Simulation summary

r²SCAN run on VFeB (P-62m), (10-10) surface, ending in VFeB over Fe finished: work function = 4.7 eV
DD-RSH-CAM run on As2CuGa3Te2 (P-4m2), Cu vacancy (VCu) finished: transition level above valence band (0/-1) = 0.04 eV, transition level below conduction band (0/-1) = 1.11 eV
HSE run on AgO3Ru (R-3), (10-14) surface, O-terminated, with O and RuO beneath, from the bulk band edges finished: electron affinity = 5.0 eV
r²SCAN run on Zn2Ti3O8 (P4332), (210) surface, ending in O over Zn and TiO3 finished: surface energy = 1.2 J/m²
r2SCAN with HSE06 band edges run on rhombohedral BaO3Ti, Ti vacancy (VTi) finished: transition level above valence band (+2/+1) = 0.29 eV, transition level below conduction band (+2/+1) = 3.67 eV
r2SCAN+rVV10 with HSE06 band edges run on AlP3Sr3 (Cmce), interstitial H atom (H_i), at the defect's most favorable μ limit finished: formation energy with Fermi level in mid gap = 0.85 eV
r2SCAN with HSE06 band edges run on Ag3LaP2S8 (C2/c), S vacancy (VS), 8f position, fractional coordinates 0.13, 0.05, 0.02, synthesis conditions most favouring the defect (remark: further charges may be stable) finished: formation energy with Fermi level in mid gap = 0.82 eV
r²SCAN run on Ba3Hf2TiO9 (P-3m1), (10-10) surface, ending in half a plane of O over BaHfO, 2 O and BaHfO, from the bulk band edges finished: ionization potential = 6.5 eV
PBE0 run on hexagonal La2O3, N–Si defect pair (NO–SiLa) (remark: N_O–Si_La(+5) may not be converged; N_O(+4) may not be converged) finished: binding energy (positive if they attract) (N_O(+4) + Si_La(+1) → N_O–Si_La(+5)) = 0.73 eV
PBE0 run on α-Al2O3 (R-3c), C on Al's site next to Zr on Al's site (remark: C_Al–Zr_Al(-2) has rearranged away from the named sites; the host may rearrange around C_Al–Zr_Al(-2); the host may rearrange around C_Al(-3)) finished: binding energy (positive if they attract) (C_Al(-3) + Zr_Al(+1) → C_Al–Zr_Al(-2)) = 2.65 eV
r2SCAN with HSE06 band edges run on P2Pd (C2/c), P vacancy (VP) (remark: further charges may be stable) finished: transition level above valence band (0/-1) = 0.33 eV, transition level below conduction band (0/-1) = 0.67 eV
r2SCAN+rVV10 with HSE06 band edges run on ordered W0.875Mo0.125Se2 (P-6m2), substitutional F impurity at the Se site (FSe), 6n position, fractional coordinates 0.5, 0.5, 0.37 finished: emission width at 300 K (electron capture at charge +1) = 0.32 eV
r2SCAN+rVV10 with HSE06 band edges run on HfI4 (C2/c), interstitial Li (remark: further charges may be stable) finished: zero phonon line (hole capture at charge 0) = 2.13 eV, relaxation energy (hole capture at charge 0) = 0.53 eV, mean phonon energy (hole capture at charge 0) = 14 meV, lower bound on the Huang Rhys factor (hole capture at charge 0) = 38.2, classical barrier to nonradiative capture (hole capture at charge 0) = 1.19 eV, emission peak if radiative (hole capture at charge 0) = 1.59 eV
r2SCAN with HSE06 band edges run on RbOH·H2O (Cmc21), substitutional N impurity at the O site (NO), 4a site (0, 0.47, 0.1), most favorable growth conditions for the defect finished: formation energy with Fermi level in mid gap = 2.84 eV
HSE run on ordered Mg0.5Cd0.5Se (P-4m2), substitutional Al impurity at the Mg site (AlMg) finished: transition level above valence band (+1/0) = 2.46 eV, transition level below conduction band (+1/0) = 0.04 eV
r²SCAN run on HfO6Si2 (C2/c), (110) surface, O-terminated, with HfO beneath, from the bulk band edges finished: electron affinity = 1.3 eV